Q: What does r2SCAN+rVV10 give for a surface Ru atom (bonded to 9 Ru, and to Al of the adsorbate; level with the adsorbate-free surface's top heavy atom; one of 3 alike) beside reacted AlMe2Cl (split into CH3Al (on Ru), CH3 (on Ru) and Cl (on Ru)) on clean (0001) surface of ruthenium (adsorbate coverage of 0.99 per nm²) (remark: other products may be lower)?
A: The d_min(Ru–Ru) is 2.58 Å, the length of the longest ruthenium–ruthenium bond is 2.77 Å and the bond length between surface Ru and adsorbate Al is 2.51 Å.